Within r²SCAN, an O atom (bonded to 1 In, 1 Ga and 1 Zn; 2.97 Å from the defect) at interstitial H (charge -1; as a hydroxyl; nearest metals Zn at 2.5 Å, Zn at 2.5 Å, Ga at 2.7 Å, In at 2.9 Å and Ga at 3.0 Å) in InGaZnO4 in the amorphous phase (remark: not checked against measurements; a learned potential made the glass; it may ionize in a larger cell; metals trap two of the electrons, and in HSE06 such forms are almost never as stable as charge +1; without the cell's charged background, about 0.2 eV higher per unit of positive charge; with the core hole its sign may differ) is found to have an initial-state O 1s core-level binding energy shift relative to the O average in the defect-free film of -0.67 eV and an initial-state chemical shift of the O 1s XPS binding energy from the same atom's defect-free value of -0.24 eV.